Calculated properties

* Al1 As6 Ga4 In1 (#6), neutral antisite gallium on the aluminum sublattice, relative to the pure elements, supercell of 48 atoms: HSE06 hybrid DFT (remark: doubtful: it includes the strain energy of another functional's geometry) formation energy 0.3 eV
* Ba5 Bi2 O2 (#123), neutral missing bismuth atom (12-fold site), relative to the pure elements, supercell of 36 atoms: MACE-MPA-0+D3(BJ) (machine-learned potential) formation energy 3.1 eV
* Ca1 La2 N1 Sb1 (#123), neutral oxygen interstitial, relative to the pure elements, supercell of 30 atoms: HSE06 hybrid DFT (remark: doubtful: it includes the strain energy of another functional's geometry) formation energy -3.5 eV
* SrHfO3 (R-3c), neutral Sr-on-Hf antisite, 40-atom cell, from the pure elements: DFT (PBEsol) formation energy 8.8 eV
* Ba2 Cu1 O4 (#139), neutral missing oxygen atom (next to 1 Cu), relative to the pure elements, supercell of 35 atoms: r2SCAN meta-GGA formation energy 0.6 eV
* Ba2 Ga1 Mg2 (#15), neutral native gallium interstitial, relative to the pure elements, supercell of 40 atoms: DFT (PBEsol) (remark: doubtful: it relaxed to a cell whose proportions differ from the given one's by over 8%) formation energy 0.1 eV
* B3 W2 (#44), neutral missing tungsten atom (10-fold site), B-rich limit, 25-atom supercell: r2SCAN meta-GGA formation energy 1.3 eV
* HfZr3S4Se4 (P1), neutral Se interstitial, 24-atom cell, from the pure elements: DFT-LDA (remark: doubtful: it includes the strain energy of another functional's geometry) formation energy 0.9 eV